Calculated properties

| formula | system | theory | remark | nearest-neighbour Ag–Se distance, charge state +1 [angstrom] | Ag dopant offset from the lattice site at q = +1 [angstrom] | nearest-neighbour Ag–Se distance, charge state 0 [angstrom] | Ag dopant offset from the lattice site at q = 0 [angstrom] | nearest-neighbour Ag–Se distance, charge state -1 [angstrom] | Ag dopant offset from the lattice site at q = -1 [angstrom] |
|---|---|---|---|---|---|---|---|---|---|
| wurtzite CdSe | Ag dopant on a Cd site | DD-RSH-CAM | this charge state isn't settled | 2.61 | 0.01 | 2.62 | 0.02 | 2.65 | 0.02 |